Calculated properties

Calculations on C15 ZrZn₂ with r2SCAN yield a transverse speed of sound of 3.13 km/s and a Debye temperature T_D of 405 K. As measured, ZrZn2 (Fd-3m) has a Debye temperature of 327 K (cubic Laves phase, MgCu2 type, polycrystal, calorimetric, at 0 K, zero field). Calculations on PdTe2 in P-3m1 with HSE06 yield a cell parameter a of 4.065 Å and a c-axis length of 5.114 Å. As measured, it has a = 4.037, c = 5.126 Å (Cd(OH)2 type, 293 K, X-ray powder diffraction).